Calculated properties

monoclinic Ge2Bi2Se2Te3 (Cm) by r²SCAN (remark: doubtful: it includes the strain energy of another functional's geometry) -> formation energy -0.15 eV/atom
Hf2Si2PI (P4mm) by PBEsol (remark: doubtful) -> density of states within about 0.2 eV of the Fermi level 0.190 states/eV per atom